- BaSrTe2O8 (R-3): hybrid DFT (HSE06) calculated band gap Eg 4.55 eV
- La2ZnNiSb2 (P-6m2): hybrid DFT (HSE06) calculated band gap Eg 0.00 eV
- Mg₂Pt₄Pd₂B (I4/mmm, tetragonal): SCAN calculated band gap Eg 0.00 eV
- NaBeAs (P-6m2): ωB97X calculated band gap Eg 5.33 eV
- Hf₂TiSe₃Te₃ (P3m1, trigonal), uniaxially strained by +4.5% along [112̄0], zero transverse strain: HSE06+D3(BJ) calculated band gap Eg 0.00 eV
- SrMg₂Zr₂O₇ (Imm2, orthorhombic), with the lattice vectors of SrMg₂Ti₂O₇: hybrid DFT (HSE06) calculated band gap Eg 5.07 eV
- MgO (P4₂/mnm, tetragonal): DFT (r2SCAN) calculated band gap Eg 4.17 eV [experimental value: MgO (NaCl type, Fm-3m): band gap = 8.0 eV]
- ScPtZn (Cmcm, orthorhombic): HSE03 calculated band gap Eg 0.00 eV
- TaInS₂ (P6̄m2, hexagonal), [0001] axis strained uniaxially by +1.2%: hybrid DFT (HSE06) calculated band gap Eg 0.00 eV
- Ga₃NAs₂ (I4̄m2, tetragonal), (001) biaxial strain, ε = +1.5%: hybrid DFT (HSE06) calculated band gap Eg 0.37 eV
- TaNb2WO6 (R3): hybrid DFT (HSE06) calculated band gap Eg 0.00 eV
- ordered In₀.₆Al₀.₄As (R3m, rhombohedral), at 2 GPa: r2SCANh calculated band gap Eg 1.35 eV
- Ba₃Sc₂S₆ (I4/mmm, tetragonal), with the lattice vectors of Ba₃Lu₂S₆: DFT (PBEsol) calculated band gap Eg 1.23 eV
- CaZn₂Al (R3̄m, rhombohedral), with the lattice vectors of CaCu₂Al: hybrid DFT (HSE06) calculated band gap Eg 0.00 eV
- Zr₂N (Pnnm, orthorhombic): HSE12s+SOC calculated band gap Eg 0.00 eV
- delafossite LaCuO₂ (R3̄m, rhombohedral): DFT (LDA) calculated band gap Eg 2.35 eV